1. monoclinic ScAg3As2O8 in C2/m, pressure: 4 GPa: PBEsol lowest optical phonon frequency at Γ (imaginary shown as negative) -42.78 cm^-1